Computed values

Task: estimate the DFT (r2SCAN) result for Ga₃IrSr (space group Cmcm, #63).
Answer: atomic volume 20.0 Å³/atom

Q: What does DFT (r2SCAN) give for CrNb8Mo3O32 (space group P1)?
A: The atomic volume is 13.9 Å³/atom.

Task: estimate the DFT (r2SCAN) result for Au₃Lu (space group Pmmn, #59).
Answer: atomic volume 19.1 Å³/atom

Task: estimate the r2SCAN+rVV10 result for InMg₂CuSe₄ (space group I4̄2m, #121).
Answer: atomic volume 25.1 Å³/atom